Computed values

## PtSeTe, sheet, two layers, turned 180°, Te over Se
GGA-PBE results
remark: doubtful
ionization potential (IP): 5.60 eV

## Zn$_{3}$Mg$_{3}$S$_{2}$Se$_{4}$ (P$\bar{4}$m2), 1 + 1 superlattice
TPSS results
remark: doubtful: it includes the strain energy of another functional's geometry
ΔH$_{f}$: -1.03 eV/atom

## YNiC2 (Amm2)
GGA-PBEsol results
average DOS within approximately ±0.4 eV of the Fermi level: 0.320 states/eV per atom

## MoSeTe, two-dimensional structure
revPBE results
remark: doubtful: it includes the strain energy of another functional's geometry
ΔH$_{f}$: -0.45 eV/atom